Calculations on MoNb2Na2S6 (R32, no. 155) with DFT (r2SCAN) yield a mean Bader charge (Na) of 0.86 e, a mean Bader charge (Nb) of 1.64 e, a mean Bader charge (Mo) of 1.17 e and a mean Bader charge (S) of -1.03 e.
Calculations on Ge3As4 (P-43m) with DFT (r2SCAN) yield a mean Bader charge (Ge) of 0.41 e and a mean Bader charge (As) of -0.31 e.
With r²SCAN+U+rVV10, we obtain for C12H16I3KMnO15 (P1) a mean Bader charge (K) of 0.89 e, a mean Bader charge (Mn) of 1.62 e, a mean Bader charge (H) of 0.36 e, a mean Bader charge (C) of 0.90 e, a mean Bader charge (O) of -1.22 e and a mean Bader charge (I) of -0.24 e.
Calculations on NiCr3V4 (Pmmm, no. 47) with DFT (r2SCAN) yield a mean Bader charge (V) of 0.58 e, a mean Bader charge (Cr) of -0.39 e and a mean Bader charge (Ni) of -1.15 e.
Calculations on RaSrSi (Pnma) with DFT (r2SCAN) yield a mean Bader charge (Ra) of 1.11 e, a mean Bader charge (Sr) of 1.26 e and a mean Bader charge (Si) of -2.37 e.
Calculations on Sn2Ca2As3 (C2/m, no. 12) with r²SCAN+rVV10 yield a mean Bader charge (Ca) of 1.46 e, a mean Bader charge (Sn) of 0.43 e and a mean Bader charge (As) of -1.26 e.
With r²SCAN+rVV10, we obtain for ZrCuKTe3 (P21/m, no. 11) a mean Bader charge (K) of 0.80 e, a mean Bader charge (Cu) of 0.16 e, a mean Bader charge (Zr) of 1.81 e and a mean Bader charge (Te) of -0.92 e.
With DFT (r2SCAN), we obtain for Be2HgBaF8 (C2/m, no. 12) a mean Bader charge (Ba) of 1.77 e, a mean Bader charge (Hg) of 1.41 e, a mean Bader charge (Be) of 1.78 e and a mean Bader charge (F) of -0.84 e.
With r²SCAN+rVV10, we obtain for B2 erbium antimonide a mean Bader charge (Er) of 1.52 e and a mean Bader charge (Sb) of -1.52 e.
With DFT (r2SCAN), we obtain for BaZnSi (P63/mmc) a mean Bader charge (Ba) of 1.25 e, a mean Bader charge (Zn) of -0.16 e and a mean Bader charge (Si) of -1.09 e.
With DFT (r2SCAN), we obtain for Sn2AlPd4Sr (R-3m, no. 166) a mean Bader charge (Sr) of 1.42 e, a mean Bader charge (Pd) of -0.98 e, a mean Bader charge (Al) of 1.83 e and a mean Bader charge (Sn) of 0.34 e.
Calculations on RhInBa3O6 (R-3c, no. 167) with DFT (r2SCAN) yield a mean Bader charge (Ba) of 1.54 e, a mean Bader charge (In) of 1.79 e, a mean Bader charge (Rh) of 1.22 e and a mean Bader charge (O) of -1.27 e.
With DFT (r2SCAN), we obtain for Al3CuSe5 (P1, no. 1) a mean Bader charge (Cu) of 0.41 e, a mean Bader charge (Al) of 2.21 e and a mean Bader charge (Se) of -1.41 e.
With r²SCAN+rVV10, we obtain for LiRb2SbBr6 (Fm-3m, no. 225) a mean Bader charge (Rb) of 0.88 e, a mean Bader charge (Li) of 0.91 e, a mean Bader charge (Sb) of 1.47 e and a mean Bader charge (Br) of -0.69 e.
Calculations on Al2Ga2Ca2Sr (R-3m, no. 166) with DFT (r2SCAN) yield a mean Bader charge (Sr) of 1.35 e, a mean Bader charge (Ca) of 1.23 e, a mean Bader charge (Ga) of -2.17 e and a mean Bader charge (Al) of 0.26 e.
With DFT (r2SCAN), we obtain for Rh5Mg2SiP2 (P4/mbm, no. 127) a mean Bader charge (Mg) of 1.66 e, a mean Bader charge (Rh) of -0.59 e, a mean Bader charge (Si) of 0.35 e and a mean Bader charge (P) of -0.35 e.